PBEsol gives a neutral Ga vacancy (site 1 of 4) in Ga9NAs8 (P31m) (36-atom cell, from the pure elements) (remark: doubtful) a defect formation energy of 2.75 eV.
PBEsol predicts that a neutral V_Cu center in CuSn2GaO4 (C2/m, monoclinic) (relative to the pure elements, supercell of 32 atoms) has a defect formation energy of 0.86 eV.
r2SCAN gives a neutral V_Te center (site 6 of 10) in MgCdZn8Te10 (P1, triclinic) (relative to the pure elements, supercell of 40 atoms) a defect formation energy of 3.53 eV.
PET-OMAD-S (machine-learned potential) gives a neutral V_Au center in ZrAuAl2 (P4/mmm, tetragonal) (relative to the pure elements, supercell of 32 atoms) a defect formation energy of 2.20 eV.
PET-OMat-S (machine-learned potential) predicts that a neutral V_Ga center in SrGa2Se2Te2 (Cccm, orthorhombic) (relative to the pure elements, supercell of 28 atoms) has a defect formation energy of 2.56 eV.
LDA gives a neutral B interstitial in Ni5Si (Pmmn) (24-atom cell, Ni-rich) (remark: doubtful: it includes the strain energy of another functional's geometry) a defect formation energy of -0.17 eV.
r²SCAN+SOC predicts that a neutral Sn_i center in La8Sn5P (I-4, tetragonal) (relative to the pure elements, supercell of 28 atoms) (remark: doubtful: it includes the strain energy of another functional's geometry) has a defect formation energy of 1.07 eV.
PBEsol predicts that a neutral O_i center in ScPd (Pm-3m, cubic) (Sc-rich case, periodic cell with 32 atoms) has a defect formation energy of -3.66 eV.